Computed values

Si(100)-(2×1), with one OH and one H on each dimer, and every OH on the same side of the row, surface Si atom (bonded to H and 2 Si, and to O of the adsorbate; 1.4 Å below the adsorbate-free surface's top heavy atom) beside reacted SOCl2 (split into Cl2S (with no bond to the surface) and O (on Si)), coverage 0.85 per nm² by r²SCAN on r²SCAN+rVV10 geometries (remark: the surface is metastable, as it has a lower form; other products may be lower) -> Bader charge on Si in the ground state 1.52 e, q_Bader(Si) with the core hole (hole charge included) 0.47 e
β-silicon nitride (space group P6_3/m, no. 176), Ti–C complex (Ti_Si–C_Si), in the q = -2 charge state by DFT-r2SCAN (remark: the ground state's spin is unsure) -> atoms-in-molecules (AIM) charge of one silicon atom 2.8 Å from the defect's center 3.08 e, average partial charge from Bader analysis of 2 nitrogen atoms 2.8 Å away from the defect center -2.13 e, atoms-in-molecules (AIM) charge of one silicon atom 2.9 Å from the defect's center 3.07 e, atoms-in-molecules (AIM) charge of one nitrogen atom 3.1 Å from the defect's center -2.32 e, atoms-in-molecules (AIM) charge of one silicon atom 3.4 Å from the defect's center 3.08 e, atoms-in-molecules (AIM) charge of one nitrogen atom 3.6 Å from the defect's center -2.21 e